r²SCAN gives As$_\text{i}$ migration in rutile germanium dioxide (P4$_{2}$/mnm) (path: the lowest for long-range travel along one line, charge +3) (remark: a rival form or path lies close; it may have changed its form; not checked against measurements) a diffusion barrier at -2% equibiaxial strain in the (001) plane of 2.247 eV.
ωB97M-V//r2SCAN+rVV10 gives CF$_{2}$ on OH-terminated 4H-SiC(0001), all top-layer Si dangling bonds capped by OH (coverage 1.02 per nm², reacted: CHF2 (with H from the surface, on O)) (remark: not checked against measurements; an idealized termination; other products may be lower) a ΔE$_{ads}$, reactive, from the gas phase (exothermic < 0) of -2.41 eV.
r2SCAN with HSE06 band edges gives Cu in an interstitial position (Cu$_\text{i}$) in paratellurite (tellurium dioxide) (remark: a lower state may be missing; less sure for a partly filled d or f shell; a charge may not be stable; the carriers may be the host's own; the host's gap may be too narrow) a transition level ε(3+/2+) measured from the VBM of 0.27 eV and a transition level ε(3+/2+) measured down from the CBM of 3.89 eV.
GGA-PBEsol gives Ti at the Σ27 (115)[1-10] symmetric tilt grain boundary in fcc Cu (one solute atom per 1.00 nm²) (remark: the same calculation in r2SCAN missed its lab check) a minimum segregation energy over all sites, relative to a substitutional site in bulk Cu (negative if bound) of -0.40 eV.
optB88-vdW//rev-vdW-DF2 predicts that the dissociation of adsorbed MoCl$_{2}$ into adsorbed MoCl and Cl on Mo/Si-terminated tetragonal MoSi$_{2}$(110) (remark: the same calculation in rev-vdW-DF2 missed its lab check) has a barrier height from the adsorbed reactant to the transition state of 0.79 eV.
r2SCAN-D4//ωB97X-D3(BJ) gives the dissociative attachment of a free electron to SiHFBr (gas phase, products SiHF⁻ and Br) (remark: not checked against measurements) a minimum energy thermochemically required for the reaction at 0 K of 2.10 eV.
HSE gives HfAuGa (P$\bar{6}$m2) (geometry optimized at the r²SCAN level) a Sharvin conductance per unit area through the (0001) plane of 0.168 ×10¹⁵ S/m², a Sharvin conductance per unit area through the (10$\bar{1}$0) plane of 0.172 ×10¹⁵ S/m², a Sharvin conductance per unit area through the (11$\bar{2}$0) plane of 0.175 ×10¹⁵ S/m² and a Sharvin conductance per unit area through the (10$\bar{1}$1) plane of 0.177 ×10¹⁵ S/m².
r²SCAN gives slip by 1/2[1-10] on (111) in cadmium telluride (F$\bar{4}$3m) (on the shuffle plane, 3% out-of-plane stretch, constant-stress work term included) a modulus of the Burgers vector for this slip of 4.637 Å.
r2SCAN+rVV10 predicts that the 8-cation-layer CeO$_{2}$(110) slab (fluorite, Fm-3m) in vacuum (42 Å² surface cell, 1 × (one O swapped for 2 Cl) on each of the top and bottom faces) (remark: not checked against measurements) has a d_1,2 (cation layers numbered from the surface, mean of both surfaces) of 1.845 Å, a d_2,3 (cation layers numbered from the surface, mean of both surfaces) of 1.944 Å, a d_3,4 (cation layers numbered from the surface, mean of both surfaces) of 1.911 Å and a d_4,5 (cation layers numbered from the surface, mean of both surfaces) of 1.925 Å.
transition-state theory on rev-vdW-DF2//r2SCAN+rVV10 predicts that GeCl4 adsorbed on a-Al$_{2}$O$_{3}$ with an OH site density of 7.2 sites/nm² (cell footprint 1.11 nm², gas pressure set to 10 Pa) (remark: not checked against measurements; includes a surface proton's move; one patch of a glass that a learned potential made; the slab has a lower form) has a log10(equilibrium coverage) of the molecularly adsorbed species at 250 °C, as a fraction of sites and with reactions neglected of -7.4.
LDA predicts that 3L-WSe$_{2}$ in the AbA-BcB-AbA configuration (atomic planes listed from the bottom, A/B/C for anions and a/b/c for cations) (remark: not checked against measurements) has an interlayer gap d between layers 1 and 2 from the bottom, measured between facing atomic planes of 3.080 Å and an interlayer gap d between layers 2 and 3 from the bottom, measured between facing atomic planes of 3.080 Å.
r2SCAN+rVV10 predicts that HNEtMe adsorbed on bare CoSi2(111), ending in a Si-Co-Si trilayer (molecularly adsorbed at 0.91 per nm²) (remark: not checked against measurements) has an electronic adsorption energy ΔE$_{ads}$, exothermic negative of -1.57 eV.